First-principles data

Compound; Theory; Remark; Result
cubic Rb2S(110)/cubic K2Se(110) junction, lattice match 2; r2SCAN+rVV10; -; "ideal work of separation (W_sep) 0.659 J m-2; d_min (film–substrate) 3.23 Å; interface dipole -0.640 eV"
rhombohedral AlF3(01-12)/rhombohedral Bi2Se3(0001) junction; r2SCAN+rVV10; -; "ideal work of separation (W_sep) 0.192 J m-2; d_min (film–substrate) 2.93 Å; interface dipole 0.145 eV"
cubic Nb3Pt(100)/orthorhombic MgSiN2(010) junction; r2SCAN+rVV10; this method failed a lab check: work of separation; ideal work of separation (W_sep) 3.03 J m-2
cubic LiCl(100)/cubic Sc2O3(100) junction; r2SCAN+rVV10; -; "ideal work of separation (W_sep) 0.749 J m-2; d_min (film–substrate) 1.78 Å; interface dipole -0.587 eV"
P21/m MoTe2(001) on F-43m ZnTe(100), fit 2; r2SCAN+rVV10; this method failed a lab check: work of separation; ideal work of separation (W_sep) 0.283 J m-2
β-W(110)/cubic Nb3Pt(110) junction, lattice match 3; r2SCAN+rVV10; -; "ideal work of separation (W_sep) 7.30 J m-2; d_min (film–substrate) 2.56 Å; Φ(W) − Φ(Nb3Pt) 0.601 eV"
P63mc BeO(10-10) on P-3m1 SrMg2As2(10-11); r2SCAN+rVV10; -; "ideal work of separation (W_sep) 0.614 J m-2; d_min (film–substrate) 2.07 Å; interface dipole -0.0133 eV"
monoclinic HfTe3(001)/tetragonal SnF4(001) junction; r2SCAN+rVV10; this method failed a lab check: work of separation; ideal work of separation (W_sep) 0.268 J m-2
antifluorite K2S(110)/rhombohedral KPrS2(10-14) junction; r2SCAN+rVV10; -; "ideal work of separation (W_sep) 0.473 J m-2; d_min (film–substrate) 2.91 Å; interface dipole -0.870 eV"
hexagonal Ti(0001)/InSe(0001) (P63/mmc) junction; r2SCAN+rVV10; this method failed a lab check: work of separation; ideal work of separation (W_sep) 2.23 J m-2
Pnma YF3(101) on P2/c GdTaO4(010); r2SCAN+rVV10; -; "ideal work of separation (W_sep) 1.03 J m-2; d_min (film–substrate) 2.22 Å; interface dipole 0.339 eV"
Fm-3m MgO(100) on Fdd2 Ba3P4(010), fit 2; r2SCAN+rVV10; -; "ideal work of separation (W_sep) 0.439 J m-2; d_min (film–substrate) 2.77 Å; interface dipole -0.0637 eV"